PET-OMAD-S (machine-learned potential) predicts that a Sr-on-Ca substitution (SrCa) in In9LaCa2 [P4/mmm, No. 123] (1 in 4) has a ΔE_sub of 0.16 eV.
r2SCAN gives the (110) surface of Ir3PtAl4 [P4/mmm] (8.2 Å film) a mean density of states in a window of roughly ±0.2 eV centred on E_F of 0.504 states/eV per atom.
PBEsol predicts that anti-CdI2-type CTa2 has a mean density of states in a window of roughly ±0.4 eV centred on E_F of 0.300 states/eV per atom.
r2SCAN gives a Pb-on-Cu substitution (PbCu) in hexagonal delafossite CuScO2 (1 in 8) an a-axis lattice constant of 3.212 Å, a cell parameter along the c axis of 11.66 Å, an average distance from the dopant site to its 2 nearest neighbors of 2.266 Å and a lattice volume change on a per-atom basis of 2.382 %.
r2SCAN gives a neutral Te interstitial in Sc4P3Te [P63/mmc] (48-atom cell) a mean density of states in a window of roughly ±0.4 eV centred on E_F of 0.293 states/eV per atom.
v2-sregTM gives CuGeAsS [R3m, No. 160] a mean density of states in a window of roughly ±0.4 eV centred on E_F of 0.103 states/eV per atom.
r2SCAN gives a Sb-on-Sn substitution (SbSn) in Sn3Zr5C [P63/mcm, No. 193] (1 in 12) a mean density of states in a window of roughly ±0.4 eV centred on E_F of 0.507 states/eV per atom.
r2SCAN+D3(BJ) gives a Bi-on-Se substitution (BiSe) (site 2 of 5) in Pt4ZrS5Se5 [Cm, No. 8] (10% Bi) an a-axis lattice constant of 31.15 Å, a b lattice parameter of 3.678 Å, a cell parameter along the c axis of 5.448 Å, an average distance from the dopant site to its 3 nearest neighbors of 2.739 Å and a lattice volume change on a per-atom basis of -1.379 %.